Formula & Symmetry & System & Functional & Remark & Result \\
\hline
Sr3CaTi4O12 & C2 & holes & HSE06 with spin–orbit coupling & - & Seebeck coefficient at 600 K (doping 1e+18 per cm³) 800 μV/K; Seebeck coefficient at 600 K (doping 1e+19 per cm³) 602 μV/K; Seebeck coefficient at 600 K (doping 1e+20 per cm³) 404 μV/K; Seebeck coefficient at 600 K (doping 1e+21 per cm³) 209 μV/K \\
cubic silver thiophosphate & No. 218 & - & HSE06 & - & electronic permittivity 6.06; refractive index 2.46; birefringence 0.000; reflectance below the gap 0.178; electronic polarisability 24.9 Å³ per formula unit \\
monoclinic K2HAsO4·6H2O & No. 9 & - & r2SCAN & signs depend on the cell's orientation & Pockels coefficient (r51) 1.34 pm/V; Pockels coefficient (r31) 1.22 pm/V; Pockels coefficient (r33) -1.09 pm/V; Pockels coefficient (r13) 1.07 pm/V; Pockels coefficient (r23) 0.85 pm/V; Pockels coefficient (r53) 0.71 pm/V \\
tetragonal Ca3Mn2O6 & No. 139 & - & r2SCAN+U and HSE06 & - & highest polar longitudinal frequency 822 cm-1 \\
phenakite-type beryllium phosphorus nitride & - & temp. 300 K & r2SCAN & - & median free path (heat carriers) 430 nm; median speed (heat carriers) 6.3 km/s; median lifetime (heat carriers) 52 ps \\
orthorhombic BaZnOSe & No. 63 & - & r2SCAN & - & rms displacement along one axis at 298 K (Ba) 0.099 Å; rms displacement along one axis at 298 K (Zn) 0.090 Å; rms displacement along one axis at 298 K (O) 0.124 Å; rms displacement along one axis at 298 K (Se) 0.095 Å \\
monoclinic InGa3N4 & No. 8 & - & r2SCAN & signs depend on the cell's orientation & electrons' part of the Pockels coefficient (r23) -0.52 pm/V; electrons' part of the Pockels coefficient (r51) -0.14 pm/V; electrons' part of the Pockels coefficient (r13) -0.14 pm/V; electrons' part of the Pockels coefficient (r21) 0.18 pm/V; electrons' part of the Pockels coefficient (r42) -0.51 pm/V; electrons' part of the Pockels coefficient (r33) 0.11 pm/V \\
cubic AlTa3N4 & No. 221 & - & r2SCAN & - & bulk modulus 314 GPa \\
monoclinic Ag2CdSnSe3S & No. 8 & negative charge carriers (e⁻) & HSE06 with spin–orbit coupling & - & Seebeck coefficient at 600 K (doping 1e+18 per cm³) -313 μV/K; Seebeck coefficient at 600 K (doping 1e+19 per cm³) -140 μV/K; Seebeck coefficient at 600 K (doping 1e+20 per cm³) -46 μV/K \\
InHfSbO6 & P-31c & at 600 K & r2SCAN & - & frequency below which heat is carried in 100 nm grains (50%) 77 cm-1; frequency below which heat is carried in 100 nm grains (90%) 289 cm-1 \\
Co2O3 & Pbca & at 600 K & r2SCAN+U & - & median free path (heat carriers) 45 nm; median speed (heat carriers) 4.9 km/s; median lifetime (heat carriers) 8.0 ps \\
tetragonal MgHgTe2 & No. 122 & - & r2SCAN and r2SCAN+rVV10 & - & largest Pockels coefficient 11.9 pm/V; largest n3r 248 pm/V; largest n3r over the permittivity along the field 18.6 pm/V \\